First-principles data

Crystal, Functional, Electron barrier from the first layer into the second [eV], Hole barrier from the first layer into the second [eV], Theoretical first layer's gap [eV], Theoretical second layer's gap [eV]
InP/In0.6875Al0.3125As0.625P0.375 heterojunction on InP(001), HSE06+SOC, 0.128, -0.155, 1.384, 1.358